r²SCAN-D4//ωB97X-D3(BJ) run on In(SiH3)⁺ + SiH3 + 2e⁻ channel in electron ionization of gas-phase In(SiH3)2 (remark: not checked against measurements) finished: thermochemical threshold at 0 K = 8.38 eV
ωB97M-V//ωB97X-D3(BJ) run on gas-phase dissociative electron attachment e⁻ + Mg(OH)(OEt) → Mg(OEt)⁻ + OH (remark: not checked against measurements) finished: thermochemical threshold at 0 K = 3.40 eV
rev-vdW-DF2 run on Si/Ti-terminated Ti5Si3(0001) with adsorbed OH (remark: the program warned about an electronic state) finished: adsorbate net charge from Bader charge analysis = -0.72 e, Δφ on adsorption at 1.44 nm² per adsorbate = -0.35 eV, maximum harmonic vibrational wavenumber of the adsorbate = 3648 cm^-1
RPBE + a Boltzmann size-effect model run on ReBe2 (P63/mmc), averaged over orientations, single crystal with fully diffuse surfaces (remark: not checked against measurements; its bulk resistivity comes from a calculation that missed its lab check) finished: line resistivity at 295 K (5 nm CD, aspect ratio 1) = 37.1 μΩ·cm, line resistivity at 295 K (10 nm CD, aspect ratio 1) = 26.9 μΩ·cm, line resistivity at 295 K (20 nm CD, aspect ratio 1) = 21.8 μΩ·cm, line resistivity at 295 K (50 nm CD, aspect ratio 1) = 19.0 μΩ·cm
PBEsol ΔSCF on HSE06 geometries run on amorphous In3GaZn2O8 capped with amorphous Al2O3, O atom (bonded to 2 Al at 1.87 to 1.94 Å, 1 Zn at 2.04 Å and 1 In at 2.35 Å; 0.2 Å into the amorphous In3GaZn2O8 from the interface) in a stack (remark: atoms' shifts narrowly missed their lab check; one small model of the interface) finished: E_B − ⟨E_B⟩ for O 1s (average taken inside the amorphous In3GaZn2O8) = 0.86 eV, initial-state O 1s CLS (vs. a-In3GaZn2O8 interior average) = 0.36 eV, O 1s final-state shift vs. the mean BE inside the a-In3GaZn2O8 layer = 0.50 eV
r²SCAN on r²SCAN+rVV10 geometries run on hydroxylated α-Al2O3(0001), with 15.3 bridging OH per nm², surface O atom (bonded to H and 2 Al, and to Al of the adsorbate; donating an H bond to O; 0.1 Å below the adsorbate-free surface's top heavy atom) beside the adsorbed product of the step O-AlMe2* + O3 → O-AlMe(OOOMe)* (earlier: AlMe3 monomer binds at O-H and loses Me as CH4), coverage 0.73 per nm² (remark: the product may have lower forms) finished: Bader charge on O in the ground state = -1.52 e, Bader atomic charge q(O) in the core-hole final state, hole charge counted = -0.94 e
CCSD(T)//ωB97X-D3(BJ) run on reaction SnCl2(C2H4)(g) + e⁻ → SnCl(C2H4)⁺(g) + Cl(g) + 2e⁻ (remark: not checked against measurements) finished: thermochemical threshold at 0 K = 10.51 eV
r²SCAN run on amorphous InGaZnO_x (In/Ga/Zn molar ratio 1/1/4), O atom (bonded to 1 Ga and 2 Zn; 3.74 Å from the defect) at interstitial H (charge +1; as a hydroxyl; nearest metals Ga at 2.5 Å, Zn at 2.5 Å, Zn at 2.6 Å, Zn at 2.7 Å and In at 2.8 Å) (remark: not checked against measurements; a learned potential made the glass; without the cell's charged background, about 0.2 eV higher per unit of positive charge; with the core hole its sign may differ) finished: O 1s binding energy shift in the initial-state approximation, relative to the O mean in the pristine film = -0.12 eV, change in the atom's initial-state O 1s binding energy on introducing the defect = 0.01 eV
r²SCAN+rVV10 run on bare Mo(110), pyrrole adsorbed, 1.12 nm² cell finished: change in the cell's dipole moment on adsorption (positive if its positive end points outward) = 0.57 e Å, ΔΦ = -0.95 eV, zero-point energy correction to the adsorption energy = -0.04 eV, ΔS_ads (harmonic, 250 °C, 1 bar) = -196 J/(mol K)
B2GP-PLYP-D3(BJ)//ωB97X-D3(BJ) run on CrO(OH)2 + O⁻ channel of DEA to gaseous CrO2(OH)2 (remark: not checked against measurements; the double hybrid and the other functionals disagree; spin-contaminated) finished: thermochemical threshold at 0 K = 4.64 eV
PBEsol run on lithium boride (LiB) (P63/mmc) (remark: not checked against measurements; the lattice has imaginary phonons at 295 K in one or more functionals) finished: A_FS (sum of spin-up and spin-down) = 17.4 Å⁻², average Fermi velocity = 8.07 ×10⁵ m/s, electronic density of states at the Fermi energy, N(E_F) = 0.189 states/(eV atom)
r²SCAN+rVV10 run on Co(CO)3(NO) adsorbed on Ru(0001) precovered with 1 ML H in fcc hollows, adsorbed as the whole molecule, 0.99 per square nanometre (remark: at best metastable, as a reacted form is lower in r2SCAN+rVV10) finished: closest-contact distance between adsorbate O and surface Ru atoms not bonded to each other = 3.51 angstrom
r²SCAN + Boltzmann transport with a constant mean free path run on sodium zinc antimonide (NaZnSb) (P4/nmm), relaxed using the r2SCAN functional (remark: this method missed its lab check; it has a gap, or nearly one, in some functional, so may be no metal; so anisotropic that a polycrystal's value can lie far from the mean) finished: ordinary R_H at 295 K (H ∥ a, low-field limit, negative if electron-like) = 319 ×10⁻¹⁰ m³/C, ordinary Hall resistivity per unit field ρ_H/B at 295 K for weak B along c (negative for electron-like conduction) = -47.7 ×10⁻¹⁰ m³/C, direction-averaged ordinary low-field Hall coefficient R_H at 295 K (negative for electrons) = 197 ×10⁻¹⁰ m³/C
optB88-vdW//r²SCAN+rVV10 run on amorphous HfO2 with 6.7 OH per 100 Å² of surface, reaction O-H* + HfCp(NMe2)3 → O-Hf(C5H5)(NMe2)2* + HNMe2 (HfCp(NMe2)3 = (cyclopentadienyl)tris(dimethylamido)hafnium) at a full inhibitor layer of butylamine (bound by BuNH2 + OH* → C4H10N* + H2O; 4.2 per nm²), less one molecule per cell,, supercell area of 1.19 nm² (remark: not checked against measurements; a surface atom is drawn up, over an unknown barrier; one patch of a glass that a learned potential made; the separated products may be too high) finished: ΔE, separated reactants → separated products = -0.34 eV
HSE06-D3(BJ)//r²SCAN+rVV10 run on (110) surface of silicon with every outermost atom terminated by a single hydrogen atom, etch step (*Si)(*SiH)2SiF + HF(g) + HF(g) → (*Si)(*SiH)SiF2 + *SiH2 + HF(g) (HF breaking the Si-Si chain bond, with a second HF as the proton's relay), in-plane cell area of 1.25 nm² (remark: not checked against measurements) finished: E(slab with both reactants co-adsorbed) − E(slab) − ΣE(isolated molecules) = -0.66 eV, E(separated products) − E(separated reactants) = -0.24 eV, energy of the adsorbed products relative to the separated reactants = -0.49 eV, desorption energy of the gas-phase product = 0.25 eV
r²SCAN run on wurtzite GaN with Lu on 41.7% of the cation sites, stress-free, one quasi-random Ga28Lu20N48 cell, uniform polarization reversal through the layered hexagonal structure (remark: not checked against measurements) finished: barrier height for polarization switching = 186.6 meV per formula unit, ΔE between final and initial polarization states, E_final − E_initial, with dopants kept on their original sites = -4.0 meV per formula unit, spontaneous polarization P_s (half the switched charge along c) = 106.4 μC/cm²
r²SCAN run on low-density amorphous InGaZnO4 (5.53 g/cm³), In atom (bonded to 4 O and 1 H; to 5 O without the defect; 2.32 Å from the defect) at an O vacancy holding two H (charge +2; as one H on metal and a hydroxyl; the missing O was bonded to 4 In; nearest metals In at 2.3 Å, In at 2.3 Å, In at 2.3 Å, In at 2.6 Å and Ga at 3.6 Å) (remark: such values missed their lab check, which had only other elements; a learned potential made the glass) finished: ¹¹⁵In C_Q = 267 MHz, EFG tensor asymmetry = 0.69
PBE0-D3(BJ)//ωB97X-D3(BJ) run on TiClBr + Br⁻ channel of DEA to gaseous TiClBr2 (remark: not checked against measurements) finished: thermochemical threshold at 0 K = 0.52 eV
HSE06 on r²SCAN geometries run on amorphous InGaZnO_x (In/Ga/Zn molar ratio 5/1/6), In atom (bonded to 5 O; 3.98 Å from the defect) (the higher in coupling of 2 such) at an O vacancy holding two H (charge 0; as two H on metals; the missing O was bonded to 3 In; nearest metals In at 2.0 Å, In at 2.4 Å, In at 2.5 Å, In at 2.6 Å and In at 3.1 Å) (remark: such values missed their lab check, which had only other elements; a learned potential made the glass; includes a lasting rearrangement of the glass) finished: ¹¹⁵In C_Q = 139 MHz
harmonic transition-state theory on r²SCAN+rVV10//rev-vdW-DF2 run on the reaction Al(acac)Cl2* → Al(acac)Cl* + Cl* on Al/Ni-terminated NiAl(110), acac: acetylacetonate (remark: the same calculation in rev-vdW-DF2 missed its lab check on barriers) finished: base-10 logarithm of the forward reaction rate constant in s⁻¹ at 200 °C = 12.6, base-10 logarithm of the forward reaction rate constant in s⁻¹ at 300 °C = 12.6, base-10 logarithm of the forward reaction rate constant in s⁻¹ at 400 °C = 12.7, log10(k_rev/s⁻¹) at 300 °C, per site at unit coverages = 10.2, log10 of the reactive sticking probability at 300 °C = 0.0
ωB97M-V without VV10//ωB97X-D3(BJ) run on gaseous Ru(cod)(CO)3, name: tricarbonyl(1,5-cyclooctadiene)ruthenium finished: net dipole moment = 3.03 D
RPBE + transition-state theory with r²SCAN vibrations run on Zr-Al compound Zr3Al (Pm-3m), at stoichiometry (remark: the same calculation in r2SCAN missed its lab check on diffusion in compounds; leaves out a mechanism that could be faster; a lower path may exist) finished: E_a(D_f.u., 300 °C) for net transport of whole formula units, non-tracer = 3.63 eV, log10 D of whole formula units (D in cm²/s, net transport, not tracer) at 100 °C = -47.5, log10 D of whole formula units (D in cm²/s, net transport, not tracer) at 300 °C = -30.4, log10 D of whole formula units (D in cm²/s, net transport, not tracer) at 400 °C = -25.7
transition-state theory on r²SCAN+rVV10 run on carbon-doped oxide (SiCOH) with one CH3 per Si (amorphous Si22C22O33H66 model), one CO molecule, at one supercell's bottleneck, with a closest C–H contact of 2.43 Å and its centre 1.75 Å from the nearest atom of the empty host (remark: not checked against measurements; the glass is a bond-switching model; what the saddle joins is unconfirmed; the top is approximate, as no saddle converged; uncertain by an order of magnitude or more; a real film may be far more permeable) finished: log10 P at 25 °C for that cell (dilute-gas permeability P in mol/(m·s·Pa)) = -16.2, log10 P at 200 °C for that cell (dilute-gas permeability P in mol/(m·s·Pa)) = -15.5, log10 P at 400 °C for that cell (dilute-gas permeability P in mol/(m·s·Pa)) = -15.2
r²SCAN with semicore states run on amorphous Ga-Zn mixed oxide with a molar Ga-to-Zn ratio of 1:2, Zn atom (bonded to 4 O at 1.91 to 2.12 Å), quenched sample no. 2, free of defects (remark: such values missed their lab check; a learned potential made the glass) finished: C_Q (e²qQ/h) of ⁶⁷Zn = 29.8 MHz